First-principles data

Calculations on lead lanthanum aluminum sulfide (PbLaAlS₄) [P2₁, No. 4] with an optimally tuned hybrid with spin-orbit coupling yield a computed band-gap energy of 3.09 eV.

With HSE06+D3, we obtain for Mg2AsBr [I-42d] a computed band-gap energy of 2.36 eV.

With r2SCAN+rVV10, we obtain for cesium silver iodide (Cs₂AgI₅) [Pmm2, No. 25] a computed band-gap energy of 1.21 eV.

Calculations on tetragonal YOCl [P4/nmm] with hybrid DFT (HSE06) yield a computed band-gap energy of 6.43 eV.